DFT results

Task: estimate the TASK result for V_O + H near the interface of o-Hf0.5Zr0.5O2(100) on amorphous SiO2 (1.8 Å from interface 1, on the orthorhombic Hf0.5Zr0.5O2 side) (remark: one site in one model; a metastable level in HSE06; the passivant doesn't stay bonded at the defect; a nearby site is lower; a lower state of another sort isn't counted; includes a wider rearrangement of the stack; its depth differs with its charge; the same calculation in HSE06 missed its lab check).
Answer: (+3/+2) charge transition level above the VBM of orthorhombic Hf0.5Zr0.5O2 4.05 eV

Task: estimate the HSE06 result for a vacant O site near the interface of orthorhombic-phase Hf0.5Zr0.5O2(100) on amorphous Al2O3 (3.9 Å from interface 2 in a-Al2O3, coordinated by 3 Al) (remark: one site in one model; a metastable level; not converged with the cell's size; this method missed its lab check).
Answer: (+1/0) charge transition level above the VBM of orthorhombic Hf0.5Zr0.5O2 3.45 eV, EC − ε(+1/0) for orthorhombic Hf0.5Zr0.5O2 2.12 eV, (+1/0) charge transition level above the VBM of amorphous Al2O3 3.12 eV and trap level (+1/0) below EC of a-Al2O3 2.32 eV